(100)-oriented Sr₂Pd₂Ag surface [P4/mbm, tetragonal], d_slab = 14.8 Å; DFT (r2SCAN); average nearest-neighbor distance 2.857 Å; film thickness measured between the outermost atomic centers 14.29 Å; minimum interatomic distance 2.666 Å
(100)-oriented ZrWSi surface [Pnma, orthorhombic], d_slab = 10.4 Å; DFT (r2SCAN); average nearest-neighbor distance 2.577 Å; film thickness measured between the outermost atomic centers 9.441 Å; minimum interatomic distance 2.418 Å
(112̄0)-oriented SrNiCuSi surface [P6̄m2, hexagonal], d_slab = 10.1 Å; DFT (r2SCAN); average nearest-neighbor distance 2.488 Å; film thickness measured between the outermost atomic centers 9.279 Å; minimum interatomic distance 2.249 Å
Cs4HgP2 [R-3m], (11-20) surface, 6.1 Å film; hybrid DFT (HSE06); average nearest-neighbor distance 3.018 Å; film thickness measured between the outermost atomic centers 4.066 Å; minimum interatomic distance 2.397 Å
Zr₂TaSe₆ [C2/m, monoclinic], two-dimensional structure, 1 ML; r2SCAN+D3(BJ); average nearest-neighbor distance 2.635 Å; height difference Δz between the highest and lowest atoms 3.243 Å; unit-cell edge length a 3.679 Å; b lattice parameter 19.17 Å
(100)-oriented Rh₃Ni₇ surface [C2/m, monoclinic], d_slab = 12.7 Å; DFT-PBEsol; average nearest-neighbor distance 2.468 Å; film thickness measured between the outermost atomic centers 11.28 Å; minimum interatomic distance 2.402 Å
(001)-oriented Sc₃GeS₂ surface [Immm, orthorhombic], d_slab = 16.7 Å; DFT (r2SCAN); average nearest-neighbor distance 2.622 Å; film thickness measured between the outermost atomic centers 15.15 Å; minimum interatomic distance 2.549 Å
(100)-oriented Pt₄Si surface [P4/nmm, tetragonal], d_slab = 5.9 Å; DFT (r2SCAN); average nearest-neighbor distance 2.475 Å; film thickness measured between the outermost atomic centers 4.070 Å; minimum interatomic distance 2.391 Å
(110)-oriented VMo surface [Fd3̄m, cubic], d_slab = 10.8 Å; DFT (r2SCAN); average nearest-neighbor distance 2.601 Å; film thickness measured between the outermost atomic centers 8.547 Å; minimum interatomic distance 2.583 Å
(112̄0)-oriented BeCd₂ZnS₄ surface [R3m, rhombohedral], d_slab = 5.8 Å; hybrid DFT (HSE06); average nearest-neighbor distance 2.275 Å; film thickness measured between the outermost atomic centers 4.519 Å; minimum interatomic distance 2.015 Å
(110)-oriented NbNiSn surface [F4̄3m, cubic], d_slab = 12.6 Å; DFT (r2SCAN); average nearest-neighbor distance 2.532 Å; film thickness measured between the outermost atomic centers 11.06 Å; minimum interatomic distance 2.404 Å
Cr5Al [P4/mmm], (101) surface, 10.9 Å film; DFT (r2SCAN) (remark: doubtful); average nearest-neighbor distance 2.561 Å; film thickness measured between the outermost atomic centers 10.63 Å; minimum interatomic distance 2.506 Å
(010)-oriented SnSe₃ surface [P2₁/m, monoclinic], d_slab = 8.2 Å; DFT-PBEsol; average nearest-neighbor distance 2.465 Å; film thickness measured between the outermost atomic centers 6.196 Å; minimum interatomic distance 2.234 Å
(010)-oriented Fe₃Ni₄ surface [Immm, orthorhombic], d_slab = 8.8 Å; DFT (r2SCAN); average nearest-neighbor distance 2.452 Å; film thickness measured between the outermost atomic centers 7.122 Å; minimum interatomic distance 2.418 Å
(112̄0)-oriented WAlN₂ surface [P3m1, trigonal], d_slab = 4.5 Å; DFT (r2SCAN); average nearest-neighbor distance 1.882 Å; film thickness measured between the outermost atomic centers 3.596 Å; minimum interatomic distance 1.789 Å
(010)-oriented Sr₃SSe₂ surface [Immm, orthorhombic], d_slab = 12.3 Å; hybrid DFT (HSE06); average nearest-neighbor distance 3.048 Å; film thickness measured between the outermost atomic centers 9.426 Å; minimum interatomic distance 2.994 Å
(0001)-oriented Ta₂MoCo₉ surface [P3̄m1, trigonal], d_slab = 12.4 Å; DFT (r2SCAN); average nearest-neighbor distance 2.468 Å; film thickness measured between the outermost atomic centers 10.26 Å; minimum interatomic distance 2.404 Å
(010)-oriented Ti₃VC₂N₂ surface [Cm, monoclinic], d_slab = 4.5 Å; DFT (r2SCAN); average nearest-neighbor distance 1.984 Å; film thickness measured between the outermost atomic centers 3.196 Å; minimum interatomic distance 1.900 Å
(112̄0)-oriented V₂IrC surface [P6₃/mmc, hexagonal], d_slab = 4.2 Å; DFT (r2SCAN); average nearest-neighbor distance 2.087 Å; film thickness measured between the outermost atomic centers 2.924 Å; minimum interatomic distance 1.925 Å
(010)-oriented Ti₅TaCo₆ surface [Cmmm, orthorhombic], d_slab = 12.5 Å; DFT (r2SCAN) (remark: doubtful); average nearest-neighbor distance 2.532 Å; film thickness measured between the outermost atomic centers 10.74 Å; minimum interatomic distance 2.403 Å
barium zirconium oxide (BaZrO₃) [Imma, orthorhombic]; DFT-PBEsol (remark: doubtful); average nearest-neighbor distance 2.230 Å; mean separation ⟨d⟩ between barium and its 5 closest neighbors 2.837 Å
(001)-oriented Pt₂Pd₈Sn surface [C2/m, monoclinic], d_slab = 17.8 Å; DFT (r2SCAN); average nearest-neighbor distance 2.725 Å; film thickness measured between the outermost atomic centers 17.16 Å; minimum interatomic distance 2.648 Å
(112̄0)-oriented MgHg₃SeTe₃ surface [R3m, rhombohedral], d_slab = 6.8 Å; DFT (r2SCAN); average nearest-neighbor distance 2.724 Å; film thickness measured between the outermost atomic centers 5.115 Å; minimum interatomic distance 2.607 Å
Sr2Ag [I4/mcm], (101) surface, 13.2 Å film; DFT (r2SCAN); average nearest-neighbor distance 3.226 Å; film thickness measured between the outermost atomic centers 11.54 Å; minimum interatomic distance 3.010 Å
(100)-oriented Rb₂CaCl₂I₂ surface [I4/mmm, tetragonal], d_slab = 8.0 Å; hybrid DFT (HSE06); average nearest-neighbor distance 3.067 Å; film thickness measured between the outermost atomic centers 5.415 Å; minimum interatomic distance 2.656 Å
(100)-oriented Ni₅Ga₂Si surface [I4/mmm, tetragonal], d_slab = 9.1 Å; DFT (r2SCAN); average nearest-neighbor distance 2.395 Å; film thickness measured between the outermost atomic centers 7.898 Å; minimum interatomic distance 2.363 Å
(110)-oriented Ru₄RhAl₅ surface [P4/mmm, tetragonal], d_slab = 8.4 Å; DFT (r2SCAN); average nearest-neighbor distance 2.556 Å; film thickness measured between the outermost atomic centers 6.327 Å; minimum interatomic distance 2.520 Å
(110)-oriented Sn₃Sb₂As surface [I4/mmm, tetragonal], d_slab = 12.0 Å; DFT (r2SCAN); average nearest-neighbor distance 2.847 Å; film thickness measured between the outermost atomic centers 10.02 Å; minimum interatomic distance 2.706 Å
(110)-oriented TiPtGe₂ surface [Pmc2₁, orthorhombic], d_slab = 8.9 Å; DFT (r2SCAN); average nearest-neighbor distance 2.511 Å; film thickness measured between the outermost atomic centers 7.960 Å; minimum interatomic distance 2.450 Å
Nb2C, (010) film, about 8 Å thick, with Zr for the outermost Nb; DFT-PBEsol; average nearest-neighbor distance 2.139 Å; height difference Δz between the highest and lowest atoms 6.291 Å; distance from a substituent to the closest unsubstituted atom of the slab 2.130 Å
(112̄0)-oriented InAl₃P₂As₂ surface [R3m, rhombohedral], d_slab = 10.0 Å; hybrid DFT (HSE06); average nearest-neighbor distance 2.390 Å; film thickness measured between the outermost atomic centers 8.772 Å; minimum interatomic distance 2.307 Å
CsZnBr3 [C2/m], (110) surface, 7.7 Å film; hybrid DFT (HSE06); average nearest-neighbor distance 2.643 Å; film thickness measured between the outermost atomic centers 6.644 Å; minimum interatomic distance 2.338 Å